DFT results

Task: estimate the r2SCAN+rVV10 result for a shorted capacitor of tetragonal (P4mm) PbZr0.5Ti0.5O3 (001) between Rh-ended RhAl(001) electrodes (16 cation planes thick, ending in (Zr,Ti)O2 below and PbO above, ordered alloy, CsCl-type RhAl strained to fit the film, abrupt single-domain model, polarized toward the top interface, planes counted from the interface that the polarization points away from) (remark: not checked against measurements; the electrode is strained by up to 5.2%).
Answer: layer-projected DOS at the Fermi energy, cation layer 7 1.4e-06 per eV per cation, layer-projected DOS at the Fermi energy, cation layer 8 2.6e-07 per eV per cation, layer-projected DOS at the Fermi energy, cation layer 9 1e-06 per eV per cation, layer-projected DOS at the Fermi energy, cation layer 10 2.2e-06 per eV per cation, layer-projected DOS at the Fermi energy, cation layer 11 2.5e-05 per eV per cation and layer-projected DOS at the Fermi energy, cation layer 12 7.6e-05 per eV per cation

Q: What does r2SCAN+rVV10 give for a shorted capacitor of wurtzite Al0.67Sc0.33N (0001) between Ti-ended TiN(111) electrodes (8 cation planes thick, ordered alloy with zigzag chains of the rarer cation, rock-salt TiN strained to fit the film, abrupt single-domain model, polarized from bottom to top, with one N moved from the film's outermost layer into the electrode at the bottom interface, one per 55 Å², neutral cell, planes counted from the interface that the polarization points away from) (remark: not checked against measurements; the electrode is strained by up to 5.6%)?
A: The layer-projected DOS at the Fermi energy, cation layer 7 is 0.0068 per eV per cation and the layer-projected DOS at the Fermi energy, cation layer 8 is 0.026 per eV per cation.

Task: estimate the r2SCAN+rVV10 result for a shorted capacitor of wurtzite Al0.67Sc0.33N (0001) on Mo(110) and under Ti-ended TiN(111) (8 cation planes thick, ordered alloy with zigzag chains of the rarer cation, bcc Mo and rock-salt TiN strained to fit the film, abrupt single-domain model, polarized toward the top interface, planes counted from the interface that the polarization points away from) (remark: not checked against measurements; the top electrode is strained by up to 5.6%).
Answer: layer-projected DOS at the Fermi energy, cation layer 7 0.0072 per eV per cation and layer-projected DOS at the Fermi energy, cation layer 8 0.025 per eV per cation

Q: What does r2SCAN+rVV10 give for a w-GaN(0001) capacitor with NbO2-terminated SrNbO3(001) electrodes under short-circuit boundary conditions (8 cation planes thick, cubic perovskite SrNbO3 strained to fit the film, single domain, planes counted from the interface that the polarization points away from) (remark: not checked against measurements; an interface reacted)?
A: The layer-projected DOS at the Fermi energy, cation layer 7 is 0.00083 per eV per cation and the layer-projected DOS at the Fermi energy, cation layer 8 is 0.0049 per eV per cation.

Task: estimate the r2SCAN+rVV10 result for a hexagonal wurtzite Al0.86Sc0.14N(0001) slab between the V-terminated (111) surfaces of two VN electrodes shorted together (VN in the rock-salt structure constrained to the film's in-plane cell, ordered alloy 8 cationic layers thick with minority cations along zigzag chains, one domain, sharp interfaces, polarization directed away from the electrode next to the first layer) (remark: not checked against measurements).
Answer: layer-projected DOS at the Fermi energy, cation layer 7 0.0059 per eV per cation and layer-projected DOS at the Fermi energy, cation layer 8 0.028 per eV per cation

Task: estimate the r2SCAN+rVV10 result for a shorted metal-ferroelectric-metal structure of Pca2_1 Hf0.5Zr0.5O2(001) with N-terminated TiN(111) as top and bottom electrodes (8 cation planes thick, ordered alloy, rock-salt TiN strained to fit the film, abrupt single-domain model, polarization counted from cubic fluorite, with 1/2 O added for each outermost cation at its top interface, polarized toward the top interface, planes counted from the interface that the polarization points away from) (remark: not checked against measurements; an electrode reconstructed).
Answer: layer-projected DOS at the Fermi energy, cation layer 7 1.2e-05 per eV per cation and layer-projected DOS at the Fermi energy, cation layer 8 0.00021 per eV per cation

Q: What does r2SCAN+rVV10 give for a shorted metal-ferroelectric-metal structure of Pca2_1 Hf0.5Zr0.5O2(001) with O-terminated RuO2(100) as top and bottom electrodes (8 cation planes thick, ordered alloy, rutile RuO2 strained to fit the film, abrupt single-domain model, polarization counted from cubic fluorite, with 1/2 O added and 1/2 H added for each outermost cation at its top interface, polarized away from the top interface, planes counted from the interface that the polarization points away from) (remark: not checked against measurements; the film became distorted at an interface)?
A: The layer-projected DOS at the Fermi energy, cation layer 7 is 0.0026 per eV per cation and the layer-projected DOS at the Fermi energy, cation layer 8 is 0.051 per eV per cation.

Task: estimate the r2SCAN+rVV10 result for a shorted metal-ferroelectric-metal structure of Pca2_1 ZrO2(001) with Ti-terminated TiN(111) as top and bottom electrodes (8 cation planes thick, rock-salt TiN strained to fit the film, abrupt single-domain model, polarization counted from cubic fluorite, with 1/2 F added for each outermost cation at its top interface, polarized toward the top interface, planes counted from the interface that the polarization points away from) (remark: not checked against measurements).
Answer: layer-projected DOS at the Fermi energy, cation layer 7 0.028 per eV per cation and layer-projected DOS at the Fermi energy, cation layer 8 0.18 per eV per cation